DFT results

## Ba1 Ge1 Pt1 [P-6m2, No. 187]
PBE results
remark: doubtful
Fermi-surface average of v_F: 3.503 10⁵ m/s

## Br1 Cl1 Cu2 [Amm2, No. 38]
PET-OMat-S (machine-learned potential) results
heat of formation: -0.25 eV atom⁻¹

## Cl1 F6 K2 Pb1 [Fm-3m, No. 225]
PBEsol results
heat of formation: -1.91 eV atom⁻¹

## Li1 S2 Sc1 [R-3m, No. 166]
PBE+D3(BJ)-ATM results
volume per atom: 17.1 Å³/atom